Computed values

According to LDA, MgAl2S4 (P-42m) has a direction-averaged optical dielectric constant of 4.794, a static refractive index n(0) averaged over directions of 2.189 and a refractive index difference n_e − n_o of -0.076.
At the PBEsol level, Be2Cd3STe4 (Imm2) (6 GPa) (remark: doubtful) shows a low-frequency dielectric constant of 11.
At the PET-OMat-S (machine-learned potential) level, Mo2VC2 (R-3m) shows an elastic stiffness c44 of 94.09 GPa, a Poisson's ratio (Voigt–Reuss–Hill average) of 0.308, a longitudinal sound velocity v_l (polycrystalline) of 7.219 km/s, a v_t (polycrystal) of 3.801 km/s and a Θ_D (elastic) of 566.7 K.
At the r2SCAN+rVV10 level, Ge3O4 (P2_1/c) (-0.75% strain applied along the [001] axis) shows a volume of 13 A^3/atom.